First-principles data

cubic Cs2LiInF6 (#225) | r2SCAN | electronic part of the relative permittivity (ε_el): 2.36 | lowest optical phonon frequency at Γ: 85 cm^-1 | maximum phonon frequency ω_max at Γ (with NAC): 455 cm^-1
monoclinic K3P4F3 (#10), gap: HSE06, wavelength: 589, thickness: 500 | r2SCAN with independent particles and HSE06's gap, where absorption reaches 1 per μm (remark: by direct transitions alone, 0.18 eV above the indirect gap) | photon energy at which the absorption coefficient reaches 1 μm⁻¹: 1.74 eV
hexagonal CaThNi8B2 (#191) | r2SCAN | solar absorptance of a flat surface: 39 % | Q_LSP (−ε′/ε″) at 250 nm: 0.27 | optical reflectance for 250 nm light: 47 % | visible light transmittance of a film 10 nm thick: 21 %
monoclinic TlC2O2 (#12) | DD-r2SCANH with spin-orbit coupling | theoretical electronic band gap: 3.52 eV
cubic NaCaAl4 (#216) | r2SCAN | E_f: -0.16 eV per atom
trigonal Li3Lu(BO3)2 (#147) | HSE06 (remark: without LO-TO splitting) | top zone-centre optical mode: 1261 cm^-1
xenotime-type lutetium orthophosphate | r2SCAN | r2SCAN high-frequency relative permittivity: 3.17
cubic tantalum dihydride (TaH2) (#225) | isotropic Eliashberg theory in PBEsol | isotropic Eliashberg T_c: 4.6 K